DFT results

reaction CCHCHCHCHC* + O* → CCHCHCHCC* + OH* on the Ir(111) surface by harmonic transition-state theory on r2SCAN+rVV10//rev-vdW-DF2 (remark: the same calculation in rev-vdW-DF2 missed its lab check on barriers) → common logarithm of the rate constant of the forward reaction in s⁻¹ per site, at 200 °C and unit coverages -6.4, common logarithm of the rate constant of the forward reaction in s⁻¹ per site, at 300 °C and unit coverages -2.8, common logarithm of the rate constant of the forward reaction in s⁻¹ per site, at 400 °C and unit coverages -0.3, log10 of the reverse rate coefficient in s⁻¹ per surface site at 300 °C, for unit coverages of the reacting species 3.3
an adlayer of atomic Zr on Si-terminated ZrSi2(021) (axes c < a < b), 0.92 nm² cell by rev-vdW-DF2 (remark: not checked against measurements) → E_f per adsorbate at 1.1 nm⁻² (average, referenced to bulk Zr) -0.42 eV, E_f per adsorbate at 9.8 nm⁻² (average, referenced to bulk Zr) -0.27 eV
AlLuSi [Cmcm], after r2SCAN structural relaxation, unit cell with a < c < b by r2SCAN + spin-orbit coupling → ballistic conductance per unit area across the (111) plane 0.454 ×10¹⁵ S/m²
the reaction Ni(CH2CHCH2)(CH2CHCH)* → Ni(CH2CHCH2)* + CH2CHCH* on Ni-terminated δ-Ni2Si(100) (axes b < a < c) by RPBE//rev-vdW-DF2 (remark: this method puts whole depositions too far uphill) → reaction energy at infinite separation of the adsorbed species -0.08 eV
first transition state in the aqueous cleavage of the Ge-O bond of Ge(GeH3)3-OH (a cluster model of germanium) by H2O2 (keeping its O-O bond), 3 further explicit waters, etchant at 1 mol/L, associative path; at this point: Ge-O forms and 2 H transfers by ωB97M-V/SMD//B3LYP-D4 → WBI(Ge–O_leaving) 0.47, net atomic charge of the germanium centre from intrinsic atomic orbitals 0.45 e, IAO partial charge of the leaving oxygen atom -0.90 e, Ge-O Wiberg bond order (forming bond) 0.33
amorphous oxide with a metal composition of In:Ga:Zn = 3:1:2, In atom (bonded to 6 O; 3.05 Å from the defect) at interstitial H (charge -1; as H on metal; nearest metals Ga at 1.6 Å, Zn at 2.1 Å, In at 3.1 Å, Zn at 3.2 Å and In at 3.3 Å) by LAK on r2SCAN geometries (remark: such values missed their lab check, which had only other elements; a learned potential made the glass; usually not the lowest form at this charge; includes a lasting rearrangement of the glass) → ¹¹⁵In nuclear quadrupole coupling constant (C_Q) 265 MHz
free-standing Hf0.5Zr0.5O2 slab (parent phase: tetragonal P42/nmc, orientation: (110), cation layers: 6), indexing cell 3.6 × 3.6 × 5.2 Å, alternate-plane Hf/Zr order, substitution per face: 2 × (2 F for one O) per 26 Å² by r2SCAN+rVV10 (remark: not checked against measurements; it may have no barrier to the lower form; only metastable) → distance between cation planes 1 and 2, counting inward from the surface (average of top and bottom faces) 2.671 Å, distance between cation planes 2 and 3, counting inward from the surface (average of top and bottom faces) 2.488 Å, distance between cation planes 3 and 4, counting inward from the surface (average of top and bottom faces) 2.540 Å
methylated amorphous SiO2 (a model of SiOCH), with 2.8 Si-CH3 and 1.4 OH per nm², carrying the product of O-H* + Ru(cymene)(chd) → O-Ru(cymene)(chd·H)*, reaction Ru(cymene)(chd·H)* + H2 → RuH(cymene)* + chd·H2, A = 1.45 nm² per cell by rev-vdW-DF2//r2SCAN+rVV10 (remark: not checked against measurements; a higher saddle may lie on the way; a lower path may exist; one patch of a glass that a learned potential made; the slab may have a lower form) → surface reaction barrier starting from the adsorbed state 0.72 eV, ΔE‡ relative to the separated reactants 0.64 eV
amorphous InGaZnO4 of low density (4.75 g/cm³), Ga atom (neighbours O at 1.78, 1.88, 1.89 and 1.92 Å; nearest metal Ga at 2.97 Å; 2.87 Å from the defect) at interstitial H (charge +1; as a hydroxyl; nearest metals Ga at 2.3 Å, Ga at 2.6 Å, In at 2.7 Å, Ga at 2.9 Å and Ga at 3.1 Å) by r2SCAN ΔSCF (remark: not checked against measurements; a learned potential made the glass; includes a lasting rearrangement of the glass; without the cell's charged background, about 0.2 eV higher per unit of positive charge) → gallium 2p core-level binding energy minus its mean value in the film without defects 0.26 eV
bare Ru(0001), full inhibitor layer of butanoic acid (bound by nPrCOOH → C4H7O2* + ½ H2), 1.57 nm² cell, 6.3 molecules per nm² by r2SCAN+rVV10 → largest gap diameter with the least tightly bound molecule missing 1.8 Å, fraction of surface area covered by the molecules' vdW spheres 1, largest gap diameter 0.0 Å, average height of each molecule's highest atom above the surface 6.6 Å
amorphous In2O3, O atom (bonded to 4 In at 2.09 to 2.46 Å), defect-free, quenched sample 2 by LAK on r2SCAN geometries (remark: such values missed their lab check; a learned potential made the glass) → ¹⁷O QCC (C_Q) -2.88 MHz
clean (101) facet of anatase-phase TiO2, ordered monolayer of the sulfonic acid C18H38O3S (R-SO3H → RSO3* + H*, R = octadecyl, H* on a surface anion), surface density 5.17 molecules per nm², 2 in each cell by r2SCAN+rVV10 on rev-vdW-DF2 geometries (remark: not checked against measurements) → grafting energy per molecule from the vapour onto the ungrafted surface (favourable when negative) -3.11 eV
the asymmetric 61.9° grain boundary (1 -5 5)/(-7 -1 1) (Σ17) in bcc Mo by DFT-PBEsol (remark: not checked against measurements) → interfacial energy of the grain boundary 1.94 J/m²
Zr-doped In2O3 (Ia-3, 9.5×10²⁰ cm⁻³, 3.12% of In sites substituted), ordered array of neutral impurities, 6 nearest-neighbor O, pure host's r2SCAN lattice, local symmetry 2, spin-orbit coupling neglected by LAK on r2SCAN geometries (remark: not checked against measurements; another form is close in energy, and other methods may prefer it) → Fermi energy measured from the bottom of the conduction band in the dopant-free host with as many added electrons and a uniform neutralizing background 1.174 eV
an adlayer of Me-amd on Si-terminated MnP-type RhSi(011) (axes b < a < c), 1.58 nm² cell, Me-amd: N,N'-dimethylacetamidinate by rev-vdW-DF2 (remark: not checked against measurements) → adsorbate formation energy, averaged over all adsorbates at 4.4/nm², with respect to CH4(g), NH3(g) and H2(g) 3.62 eV
indium antimonide (InSb) [F-43m], Zn substituting for In at an intrinsic stacking fault (ISF) on (111), q = -1 by PBEsol on rescaled r2SCAN geometries (VASP) (remark: not checked against measurements; uncertain by about 0.005 eV from the potential step across the fault) → dopant segregation energy at the site closest to the fault plane, taken from the side of the polar fault with the lower dopant energy, negative values meaning segregation is favored 0.040 eV, minimum segregation energy over sites near the planar fault, for the side of the polar fault on which the defect has the lower energy, negative if bound to the fault 0.015 eV